At the r2SCAN meta-GGA level, orthorhombic Li$_2$NaSe$_3$S$_6$ [#44] (remark: doubtful: the cell and its end members may not have kept one structure) shows an energy of mixing ΔE$_{mix}$ (reference states: NaLi$_2$Se$_9$ and NaLi$_2$S$_9$, both in space group Imm2) of 5.011 meV/atom.
At the HSE06 hybrid DFT level, orthorhombic Li$_2$NaSe$_2$S$_7$ [#44] (remark: doubtful: the cell and its end members may not have kept one structure) shows an energy of mixing ΔE$_{mix}$ (reference states: NaLi$_2$Se$_9$ and NaLi$_2$S$_9$, both in space group Imm2) of 7.231 meV/atom.